According to DFT (r2SCAN), Pd₇InGa₂ intermetallic [I4/mmm, #139] has an electrons per atom (filled shells, Ga 4s) of 1.2, a band centre from the Fermi level (filled shells, Ga 4s) of -6.91 eV, an electrons per atom (filled shells, Ga 4p) of 2.0 and a band centre from the Fermi level (filled shells, Ga 4p) of -3.39 eV. According to DFT (r2SCAN), Pb₂Zn₃(PO₄)₂(TeO₃)₂ [P2₁/c, #14] has an electrons per atom (filled shells, O 2p) of 5.1 and a band centre from the valence band top (filled shells, O 2p) of -3.01 eV.